Simulation summary

| Formula | Space group | System | Functional | Electron effective mass m* [m_0] |
|---|---|---|---|---|
| BaSe₂Mo₂O₁₁ | No. 36 | +2.25% biaxial strain in (010), no Poisson relaxation | PBEsol | 2.34 |